Computed values

Si vacancy with N in place of C beside it near the interface of SiO2 on the polar faces of 4H-SiC, 3.2 Å deep in 4H-SiC, interface 1, Si-face (0001) 4H-SiC/SiO₂ by HSE06 (remark: one site in one model; a metastable level; the defect moves or rebonds away from this site; includes a wider rearrangement of the stack; its rebonding leaves an atom further out short of a bond; this method missed its lab check) → ε(+3/+2) − E_VBM, 4H-SiC 0.49 eV, ε(+2/+1) − E_VBM, 4H-SiC 0.53 eV